- AlAuC2N4 (C2/m), neutral nitrogen-site vacancy (site 1 of 2), 24-atom simulation cell, with respect to the elemental phases: revPBE (remark: doubtful: it includes the strain energy of another functional's geometry) defect formation energy 2.1 eV
- NiRuSi2 (P21), neutral ruthenium-site vacancy, 32-atom simulation cell, with respect to the elemental phases: r2SCAN+rVV10 (remark: doubtful: it includes the strain energy of another functional's geometry) defect formation energy 2.3 eV
- Y3Si2I (P-3m1), neutral silicon self-interstitial, 24-atom simulation cell, with respect to the elemental phases: DFT (PBEsol) defect formation energy 0.1 eV
- Zr2HfN3 (Cm), neutral nitrogen-site vacancy (site 1 of 6), 36-atom simulation cell, with respect to the elemental phases: r2SCAN meta-GGA defect formation energy 3.7 eV
- CuAu6 (R-3m), neutral gold on the copper site, copper-rich, 28 atoms/cell: PET-MAD-S 1.6 (machine-learned potential) defect formation energy 0.1 eV
- CSi2 (P3m1), neutral carbon-site vacancy (site 1 of 2), carbon-rich, 24 atoms/cell: r2SCAN meta-GGA (remark: doubtful: it includes the strain energy of another functional's geometry) defect formation energy 1.3 eV
- TiZrHf2O8 (I-4), neutral zirconium on the hafnium site (4-fold site), 24-atom simulation cell, with respect to the elemental phases: revTPSS (remark: doubtful: it includes the strain energy of another functional's geometry) defect formation energy 0.3 eV
- wurtzite BeO (P63mc), neutral beryllium-site vacancy, beryllium-rich, 36 atoms/cell: DFT-LDA (remark: doubtful: it includes the strain energy of another functional's geometry) defect formation energy 9.2 eV
- Al4Sb3As (P-43m), neutral Sb-on-As antisite, 32-atom cell, from the pure elements: MACE-MPA-0 (machine-learned potential) defect formation energy 0.5 eV
- CdNiLu4 (F-43m), neutral lutetium-site vacancy (next to 2 Ni), 24-atom simulation cell, with respect to the elemental phases: DFT (PBEsol) defect formation energy 2.7 eV
- NbTa2N3 (R32), neutral tantalum-site vacancy, 24-atom simulation cell, with respect to the elemental phases: DFT-LDA (remark: doubtful) defect formation energy 4.0 eV
- K5Te3 (I4/m), neutral lithium interstitial, potassium-rich, 32 atoms/cell: SevenNet-l3i5 (machine-learned potential) defect formation energy -0.5 eV
- TaBiBa2O6 (I4/m), neutral barium-site vacancy, 30-atom simulation cell, with respect to the elemental phases: DFT (PBE) defect formation energy 6.5 eV
- TaWSSe3 (P3m1), neutral Se-on-W antisite, 24-atom cell, from the pure elements: r2SCAN+D3(BJ) defect formation energy 4.9 eV
- MnPdAs (P31m), neutral As vacancy (next to 3 Mn and 6 Pd), 27-atom cell, from the pure elements: SevenNet-l3i5 (machine-learned potential) defect formation energy 0.0 eV
- Y3Si2F (P-4m2), neutral fluorine-site vacancy, 24-atom simulation cell, with respect to the elemental phases: SevenNet-0 (machine-learned potential) defect formation energy 4.9 eV
- TiMoCoAl5 (P4/mmm), neutral Co-on-Al antisite (next to 8 Al and 4 Mo), 32-atom cell, from the pure elements: DFT (PBE) defect formation energy 1.0 eV
- Cs2LiSbCl6 (P4/mmm), neutral H interstitial, 30-atom cell, from the pure elements: DFT (PBEsol) defect formation energy 0.7 eV
- AlGaO3 (R3), neutral gallium-site vacancy (6-fold site), 40-atom simulation cell, with respect to the elemental phases: PBE+D3 (remark: doubtful: it includes the strain energy of another functional's geometry) defect formation energy 9.6 eV
- V2S2SeTe (P3m1), neutral vanadium-site vacancy (next to 6 S), 36-atom simulation cell, with respect to the elemental phases: SevenNet-l3i5 (machine-learned potential) (remark: doubtful: it includes the strain energy of another functional's geometry) defect formation energy 4.1 eV
- GaInSc2O6 (R3), neutral indium on the scandium site (site 1 of 2), 40-atom simulation cell, with respect to the elemental phases: DFT (PBEsol) defect formation energy 4.9 eV
- CdNaSb (Pnma), neutral sodium-site vacancy, 24-atom simulation cell, with respect to the elemental phases: DFT (PBEsol) defect formation energy 1.3 eV
- WNb3S7Se (P3m1), neutral S vacancy (site 6 of 7), 36-atom cell, from the pure elements: PET-OMAD-S (machine-learned potential) (remark: doubtful: it includes the strain energy of another functional's geometry) defect formation energy 3.6 eV
- cristobalite-type BPO4, neutral lithium interstitial, 30-atom simulation cell, with respect to the elemental phases: SevenNet-0+D3(BJ) (machine-learned potential) defect formation energy -2.0 eV
- NiSb2 (Pnnm), neutral Sb interstitial, 24-atom cell, Ni-rich: r2SCAN meta-GGA defect formation energy 3.0 eV
- CaMg14Mn (Amm2), neutral Mg vacancy (site 6 of 7), 32-atom cell, from the pure elements: PET-OMat-S (machine-learned potential) defect formation energy 0.7 eV
- GeSi2 (Imm2), neutral hydrogen interstitial, silicon-rich, 30 atoms/cell: r2SCAN meta-GGA defect formation energy 1.7 eV
- ordered Sn0.5Ge0.5O2 (Cmmm), neutral tin on the germanium site, 24-atom simulation cell, with respect to the elemental phases: PBE+D3(BJ) (remark: doubtful: it includes the strain energy of another functional's geometry) defect formation energy 0.2 eV
- ordered AlSb0.5As0.5 (P-4m2), neutral antimony on the arsenic site, 32-atom simulation cell, with respect to the elemental phases: DFT-LDA defect formation energy 0.5 eV
- ordered SnS1.5Se0.5 (Ima2), neutral selenium self-interstitial, 24-atom simulation cell, with respect to the elemental phases: PET-MAD-S 1.6+D3(BJ) (machine-learned potential) defect formation energy 1.8 eV
- Sn2CuAuNi4 (R-3m), neutral nickel-site vacancy (next to 1 Au, 3 Cu, 6 Ni and 4 Sn), 32-atom simulation cell, with respect to the elemental phases: r2SCAN meta-GGA defect formation energy -0.1 eV
- MgSn3O4 (I4mm), neutral Sn-on-Mg antisite, 32-atom cell, from the pure elements: r2SCAN+D3(BJ) defect formation energy 2.2 eV